Calculated properties

Calculations on Au3TiTe4 (space group P-43m, no. 215) with PBEsol with spin–orbit coupling yield a ρ(300 K) of 110.0 uOhm cm. With PBEsol with spin–orbit coupling, we obtain for Nb3Au2 (space group I4/mmm) a ρ(300 K) of 28.0 uOhm cm. Calculations on Y8Si11 (space group Imm2, no. 44) with r²SCAN yield a ρ(300 K) of 57.0 uOhm cm. With r²SCAN, we obtain for Heusler TbPd2Sn a ρ(300 K) of 120.0 uOhm cm. With PBEsol with spin–orbit coupling, we obtain for rock-salt LaSb (space group Fm-3m) a ρ(300 K) of 44.0 uOhm cm. Calculations on Ir2ZrIn (space group I4/mmm) with PBEsol with spin–orbit coupling yield a ρ(300 K) of 9.6 uOhm cm. Calculations on Ca2Pt2Ga (space group C2/c) with PBEsol with spin–orbit coupling yield a ρ(300 K) of 51.0 uOhm cm. With r²SCAN, we obtain for V4AuGaC2 (space group P-6m2) a ρ(300 K) of 25.0 uOhm cm. With r²SCAN, we obtain for Cu2AlS3 (space group Imm2, no. 44) a ρ(300 K) of 39.0 uOhm cm. Calculations on LaRh6Si4 (space group P-6m2, no. 187) with r²SCAN yield a ρ(300 K) of 22.0 uOhm cm. With PBEsol with spin–orbit coupling, we obtain for MgTaRuRh (space group F-43m, no. 216) a ρ(300 K) of 16.0 uOhm cm. Calculations on YRh4B4 (space group P4_2/nmc, no. 137) with r²SCAN yield a ρ(300 K) of 74.0 uOhm cm. With r²SCAN, we obtain for Sc5GeS5 (space group C2/m) a ρ(300 K) of 26.0 uOhm cm. With r²SCAN, we obtain for CsCl-type PdIn a ρ(300 K) of 10.0 uOhm cm. Calculations on YNiGa2 (space group Cmcm, no. 63) with r²SCAN yield a ρ(300 K) of 23.0 uOhm cm. Calculations on heazlewoodite-type Ni3Se2 with r²SCAN yield a ρ(300 K) of 17.0 uOhm cm.